Calculated properties

Compound	Case	Functional	Remark	Energy change on moving the solute from a substitutional site in bulk W to the segregation site [eV]
Co at the bcc W Σ9 (114)[1-10] symmetric tilt GB	most stable interstitial site, solute coverage of 1 atom per 0.85 nm²	DFT-r2SCAN	this method missed its lab check	-1.10